- Cu1 Fe1 Mo2 O8 (C2/c): r2SCAN+U formation enthalpy -1.68 eV atom⁻¹
- Cr2 Fe1 S4 (C2/m), (40-1) surface plane: r²SCAN surface energy γ 0.69 J/m2
- Al1 Ga1 O6 Sc2 (P2₁/c): r²SCAN (remark: without LO-TO splitting) highest Γ-point phonon frequency 706 cm-1
- Sr2NiRuO6 (I4/m): r²SCAN formation enthalpy -2.01 eV atom⁻¹